First-principles data

Cs<sub>5</sub>AgSe<sub>3</sub> in P31m, neutral Se-site vacancy, 27 atoms/cell / DFT-PBE / mean radial displacement of the defect's first coordination shell (positive outward): -2.373 Å / maximum displacement of a host atom from its unrelaxed position: 2.388 Å